According to DFT-PBE, rhombohedral InGaNAs in R3m, #160 (remark: without LO-TO splitting) has a highest Γ-point phonon frequency of 522 cm^-1.